{"compound": "*CH3C(O)CHCCCH + *O → *CH2C(O)CHCCCH + *OH on Rh(100)", "method": "RPBE//rev-vdW-DF2", "remark": "not checked against measurements", "reaction energy relative to isolated adsorbed species, without coadsorbate interactions [eV]": -0.17}
{"compound": "unmodified copper (100)", "system": "ordered monolayer of the carboxylic acid C13H10O2 (R-COOH → RCOO* + ½ H2, R = biphenyl-4-yl)", "method": "BEEF-vdW on rev-vdW-DF2 geometries", "remark": "this kind of calculation missed its lab check", "packing density with the lowest energy per molecule among 3.94, 4.51 and 5.26 [molecules/nm²]": 3.94}
{"compound": "cubic TeZn", "system": "H–vacancy defect pair (H_i–Va_Zn), charge -1, C3v symmetry, atom: the defect's H, with 1 Te as neighbours", "method": "r2SCAN", "largest principal self-force constant with all other atoms frozen [eV/Å²]": 14.9, "on-site force constant along the intermediate principal axis (all other atoms fixed) [eV/Å²]": 0.54, "smallest eigenvalue of the on-site force-constant matrix with all other atoms held fixed [eV/Å²]": 0.53, "EZP(H) − EZP(D) in the harmonic approximation [meV]": 50}
{"compound": "amorphous In-Zn oxide (In:Zn = 2:1)", "system": "O atom (of a hydroxyl; neighbours Zn at 1.91 Å (which has 4 O), In at 2.29 Å (6 O); H at 0.974 Å; 0.97 Å from the defect) at an O vacancy holding two H (charge +2; as one H on metal and a hydroxyl; the missing O was bonded to 4 In; nearest metals In at 2.1 Å, In at 2.3 Å, In at 2.3 Å, In at 2.7 Å and Zn at 3.7 Å)", "method": "r2SCAN", "remark": "not checked against measurements; a learned potential made the glass; without the cell's charged background, about 0.2 eV higher per unit of positive charge; with the core hole its sign may differ", "initial-state O 1s binding energy relative to the average for oxygen in the defect-free film [eV]": 0.43, "ΔEB(O 1s, initial state) with respect to the same site in the defect-free cell [eV]": 0.72}
{"compound": "hydroxylated α-Al2O3(0001) (15.3 bridging OH/nm²)", "system": "band of the bend of OH bonded to two Al (mixed with the symmetric N-C stretch of CH3 bonded to N; rock of CH3 bonded to N; the higher in wavenumber of 2 such; one mode per cell) at the reacting site after the step O-H* + SiMe2(NMe2)2 → O-SiMe2(NMe2)* + HNMe2, cell area 1.4 nm²", "method": "PBEsol", "remark": "not checked against measurements; the product may have lower forms", "surface-normal component of the infrared intensity per cell [km/mol]": 0.2}
{"compound": "CH3CH(CH3)OH(ad) → CH3C(CH3)OH(ad) + H(ad) on EtCp/Mo(110) (EtCp precoverage 2.3 × 10¹⁴ cm⁻²)", "system": "surface cell area 1.75 nm²", "method": "RPBE//rev-vdW-DF2", "apparent activation energy relative to the gas-phase reactant [eV]": 2.07}
{"compound": "amorphous In-Ga-Zn-O (In:Ga:Zn = 1:1:4)", "system": "O vacancy with one H 2.2 Å away (charge 0; as H on metal; the missing O was bonded to 4 Zn; the metals nearest to the vacant site are Zn at 1.5 Å, Zn at 2.3 Å, Zn at 2.9 Å, Zn at 3.1 Å and Zn at 3.2 Å)", "method": "HSE06 on r2SCAN geometries", "remark": "not checked against measurements; a learned potential made the glass; it may ionize in a larger cell; this form is never the stable one in HSE06", "standard deviation σ of the entire In, Ga and H hyperfine pattern in ESR [mT]": 5.7, "standard deviation σ of the entire In, Ga and H hyperfine pattern in ESR after removing the nucleus with the largest contribution [mT]": 4.8, "spin-density participation ratio normalised to a cell of about 160 atoms": 0.043}
{"compound": "rutile GeO2", "system": "Fe substitutional on Ge (Fe_Ge), charge -1, spin 5/2, about D2h symmetry, nucleus: Fe with 6 O at 1.96 to 1.99 Å, part of the defect and with the most spin", "method": "PBEsol on HSE06 geometries", "remark": "transition-metal guests' couplings missed their lab check; the orbital term is left out, and may be large", "⁵⁷Fe isotropic HFC constant [MHz]": -16.3, "iron-57 axial hyperfine constant (A∥ − A_iso)/2 [MHz]": -0.26}
{"compound": "bare (-111) surface of monoclinic ZrO2", "system": "reaction GaMe3 → GaMe2* + Me* (dissociative adsorption), 1.33 nm² supercell", "method": "r2SCAN+rVV10", "equilibrium length of the product's newly created Ga-O bond [angstrom]": 1.91, "equilibrium length of the product's newly created C-Zr bond [angstrom]": 2.26}
{"compound": "amorphous Ga-Zn oxide (Ga:Zn = 1:5)", "system": "O atom (bonded to 4 Zn; 2.93 Å from the defect) at an O vacancy with one H 2.8 Å away (charge -1; as H on metal; the missing O was bonded to 1 Ga and 2 Zn; the metals nearest to the vacant site are Zn at 1.5 Å, Ga at 1.6 Å, Zn at 1.9 Å, Zn at 3.2 Å and Zn at 3.5 Å)", "method": "HSE06 on r2SCAN geometries", "remark": "such values missed their lab check; a learned potential made the glass; metals trap two of the electrons, and in HSE06 such forms are almost never as stable as charge +1", "oxygen-17 quadrupolar coupling C_Q [MHz]": -0.91}
{"compound": "N2TaTi", "space_group": "I41/amd", "system": "Fe substitutional on N (Fe_N), atomically ordered alloy", "method": "r2SCAN", "remark": "not checked against measurements", "heat of solution of iron (references: bulk Fe, N2) [eV]": 5.63}
{"compound": "AlNi", "space_group": "Pm-3m", "system": "Be diffusion by exchange with a vacancy, substitutional on the Ni site, paired with V_Ni", "method": "PBEsol on r2SCAN geometries", "remark": "not checked against measurements; an upper bound; activation energies built on it missed their lab check", "migration barrier in all three dimensions [eV]": 2.43, "highest saddle-point energy for solute jumps, relative to the most stable solute–vacancy pair [eV]": 1.24}
{"compound": "H interstitial in amorphous In-Mg-O (In:Mg = 5:1)", "system": "N = 145 atoms, sample 6, EF − E_CBM = 0, with respect to ½H2", "method": "HSE06 (relaxed in HSE06)", "remark": "a learned potential made the glass; not checked against measurements", "defect formation energy at the lowest-energy site, q = +1 [eV]": -1.66, "minimum E_form over sites (q = -1, non-hydride structures omitted at q = -1) [eV]": 1.19}
{"compound": "rock-salt MgO with 8 Be for Mg in 16 formula units", "system": "one quasi-random cell, stress-free, space group P1, pseudocubic axes a ≤ b ≤ c, single domain at 0 K and fixed strain", "method": "PBEsol", "remark": "the same calculation in r2SCAN+rVV10 missed its lab check; the rock-salt cell is probably only metastable; the rock-salt cell is far from its ideal form; r2SCAN+rVV10 misses the rise in permittivity seen in real (Be,Mg)O films", "minimum eigenvalue of the total (electronic + ionic) dielectric tensor": 8.33, "intermediate principal static relative permittivity": 9.45, "maximum principal static relative permittivity": 10.3}
{"compound": "amorphous In-Zn-O with In:Zn = 1:2", "system": "O atom (bonded to 1 In and 3 Zn; 3.18 Å from the defect) at interstitial H (charge +1; as a hydroxyl; nearest metals Zn at 2.3 Å, Zn at 2.5 Å, In at 2.7 Å, In at 2.7 Å and In at 2.7 Å)", "method": "LAK on r2SCAN geometries", "remark": "such values missed their lab check; a learned potential made the glass", "oxygen-17 quadrupolar coupling C_Q [MHz]": -0.95}
{"compound": "Ru(CH2CHCHCH2) on O-precovered Ru(10-15) (8.9 O/nm²)", "system": "surface cell area 1.35 nm²", "method": "optB88-vdW//rev-vdW-DF2", "remark": "the same calculation in rev-vdW-DF2 missed its lab check on clean surfaces; the layer rearranges into a higher form than its reference, and a lower one may exist; the search may have missed a lower arrangement of the layer", "formation energy relative to Ru(s), CH4(g) and H2(g) [eV]": 3.42}
{"compound": "pristine p(2×2)-reconstructed Ge(100) with buckled dimers", "system": "C atom (bonded to 3 H and S) of intact adsorbed MeSH, surface concentration Γ = 0.78 nm⁻²", "method": "PBEsol ΔSCF on r2SCAN+rVV10 geometries", "remark": "not checked against measurements; less sure, as electrons probably drifted into a level that the hole pulls down", "core-level C 1s binding-energy shift (relative to C bonded to 3 H and S in gaseous MeSH) [eV]": -1.22}
{"compound": "reaction Ti(N(CH3)2)2Cl2* → Ti(N(CH3)2)Cl2* + N(CH3)2* on Al-terminated γ-TiAl(110) precovered with 6.6 H per nm²", "system": "surface cell area 1.37 nm²", "method": "r2SCAN+rVV10//rev-vdW-DF2", "remark": "the same calculation in rev-vdW-DF2 missed its lab check on clean surfaces' barriers; the energy of spin polarization is rev-vdW-DF2's; counts from the reactant's rearranged layer; the slab's lower magnetic state isn't used", "apparent activation energy relative to the gas-phase reactant [eV]": -1.94, "coverage-induced shift of the transition-state energy from its clean-surface value, both relative to the gas phase [eV]": -0.19}
{"compound": "reaction SiCl4* → SiCl3* + Cl* on Si-terminated PtSi(011) (axes b < a < c) precovered with 3.8 CH3 per nm²", "system": "surface cell area 1.58 nm²", "method": "harmonic transition-state theory on rev-vdW-DF2", "remark": "this method missed its lab check on clean surfaces' barriers; the saddle is mainly another motion than the bond's breaking; may be too fast, as any rise to the separated fragments isn't counted", "lg(k_fwd/s⁻¹) at 200 °C": 7.6, "lg(k_fwd/s⁻¹) at 300 °C": 8.4, "lg(k_fwd/s⁻¹) at 400 °C": 9.0, "log10(sr) at 300 °C, with sr the reactive sticking coefficient without blocking by the layer": -3.9}
{"compound": "amorphous In-Ga-Zn oxide (In:Ga:Zn = 3:1:1)", "system": "O atom (bonded to 3 In and 1 Ga; 2.73 Å from the defect) (the lower in coupling of 2 such) at an O vacancy (charge +2; the missing O was bonded to 4 In; nearest metals In at 2.2 Å, In at 2.6 Å, In at 2.7 Å, In at 3.1 Å and In at 3.6 Å)", "method": "LAK on r2SCAN geometries", "remark": "such values missed their lab check; a learned potential made the glass", "oxygen-17 quadrupolar coupling C_Q [MHz]": -2.59}
{"compound": "otherwise H-covered Si(110)", "system": "band of the Si-H stretch of SiH bonded to three Si (one mode per cell) beside the reacting site before the step H2O(g) → OH* + H* (at two bonded surface atoms (bare Si and bare Si)), 1.3 nm² cell", "method": "rev-vdW-DF2", "harmonic vibrational wavenumber ν̃ [cm-1]": 2064}
{"compound": "reaction AlI3* → AlI2* + I* on Al-terminated θ-CuAl2(001) precovered with 2.2 acac per nm²", "system": "1.83 nm² cell, acac: acetylacetonate", "method": "r2SCAN+rVV10//rev-vdW-DF2", "remark": "the same calculation in rev-vdW-DF2 missed its lab check on clean surfaces' barriers; the layer rearranges into a higher form than its reference, and a lower one may exist; the layer has a lower arrangement that the search missed; the surface itself rearranges", "activation energy (Ea) relative to the adsorbed reactant state [eV]": 0.25}
{"compound": "adsorbate-free InP(110)", "system": "reaction H2O → OH* + H* (dissociative adsorption), 1.47 nm² surface cell", "method": "rev-vdW-DF2//r2SCAN+rVV10", "remark": "not checked against measurements", "precursor-state adsorption energy before reaction (negative = bound) [eV]": -0.84, "reaction energy from separated reactants to product [eV]": 0.37, "best-site reaction energy, separated reactants to product (best of the sites found) [eV]": -0.36}
{"compound": "Rh(Me-amd)(CO)·HBr reactant complex preceding gas-phase oxidative addition to give RhH(Me-amd)Br(CO)", "system": "singlet; Me-amd: N,N'-dimethylacetamidinate", "method": "ωB97X-D3(BJ)", "S_rel (298 K, 1 bar, separated reactants as zero) [J/(mol K)]": -135.7, "net Hirshfeld charge on the first reactant moiety [e]": -0.19}
{"compound": "substitutional Ga on the As site near the interface of Al2O3 on cation-terminated In0.5Ga0.5As(001)", "system": "site 2.6 Å inside In0.5Ga0.5As from interface 1, where the upper (001) face of In0.5Ga0.5As, terminated by cations, meets Al2O3, with 2 Ga and 2 In nearest neighbours", "method": "HISS", "remark": "one site in one model; includes a wider rearrangement of the stack; not converged with the cell's size; its depth differs with its charge; the same calculation in HSE06 missed its lab check", "trap energy ET − EV for the +2/0 transition, with respect to the In0.5Ga0.5As valence band [eV]": 0.28}
{"compound": "the reaction Hf(NH)F2* → Hf(NH)F* + F* on Hf/N-terminated HfN(100)", "method": "rev-vdW-DF2", "remark": "this method puts whole depositions too far uphill", "reaction energy relative to isolated adsorbed species, without coadsorbate interactions [eV]": 0.07}
{"compound": "near-interfacial V_Ge center in a GeO2-on-Ge(001) stack", "system": "site coordinated to 4 Ge in the Ge layer, 8.4 Å from interface 2, Fermi level at the top of the Ge valence band, with respect to elemental Ge", "method": "HISS", "remark": "one site in one model; not checked against measurements", "formation energy of the 0 charge state [eV]": 3.86, "formation energy of the -4 charge state [eV]": 6.45}
{"compound": "initially bare Al(111), then modified (added O: 3.6 per nm²)", "system": "recoil ejection of Al from the surface, kick along the outward normal to the Al atom, which has 6 Al-Al and 2 Al-O bonds to the surface and lies 0.61 Å below the highest atom, 0.83 nm² cell at 0 K, one trajectory after a recoil of 6.779 eV", "method": "r2SCAN molecular dynamics", "ΔE_pot(t = 66.47 fs) [eV]": 4.61, "ΔE_pot(t = 83.8 fs) [eV]": 5.27, "ΔE_pot(t = 104.8 fs) [eV]": 5.38, "ΔE_pot(t = 128.79 fs) [eV]": 5.57}
{"compound": "heavily V-doped Si3Ge (P-4m2) with 6.25% substitution on the Ge sublattice (7.5×10²⁰ cm⁻³)", "system": "ordered alloy, neutral dopants in a periodic supercell, undoped r2SCAN lattice parameters, without SOC", "method": "r2SCAN", "remark": "not checked against measurements", "calculated centre of gravity of the majority-spin impurity band in the band gap above the top of the valence band [eV]": 0.26, "calculated lowest energy of the dopant-induced majority-spin band in the gap, referenced to the top of the valence band [eV]": 0.08, "calculated energy from the top of the valence band to the top of the majority-spin impurity band within the bandgap [eV]": 0.37, "proportion of majority-spin in-gap impurity band states occupied by electrons [%]": 2, "degree of localisation on V of the majority-spin impurity band in the gap [%]": 81, "percentage of the dopant-induced majority-spin band in the gap residing on the atoms next to vanadium [%]": 2}
{"compound": "4H-CSi", "system": "vanadium substitutional on Si, 4H polytype, charge 0, spin 1/2, on the quasi-cubic site of Si, about Cs symmetry, nucleus: C with 3 Si at 1.86 to 1.89 Å and 1 V at 1.95 Å, 1.95 Å from the atom with the most spin, mean of 3 alike", "method": "r2SCAN on HSE06 geometries", "remark": "in a test radical the isotropic part was over 25% off the all-electron value", "A_iso(¹³C) [MHz]": -15.7, "axial component b of the carbon-13 hyperfine tensor (A∥ = a + 2b) [MHz]": 0.85}
{"compound": "InAlP2", "space_group": "P-4m2", "system": "B on Al's site", "method": "DD-RSH-CAM", "only stable charge state [e]": 0.00}
{"compound": "shorted FeCAP made of (001)-oriented Pca21 Hf0.5Zr0.5O2 and (111)-oriented, nitrogen-terminated TiN electrodes", "system": "8 cation planes thick, ordered alloy, rock-salt TiN strained to fit the film, abrupt single-domain model, polarization counted from cubic fluorite, with 1/2 O removed for each outermost cation at its top interface, at the top electrode", "method": "TASK on r2SCAN+rVV10 geometries", "remark": "the same calculation in r2SCAN+rVV10 missed its lab check; an electrode reconstructed; includes any change in the interface's bonding", "change in the interfacial barrier EC − EF on ferroelectric switching (P away from minus toward the electrode) [eV]": -0.24}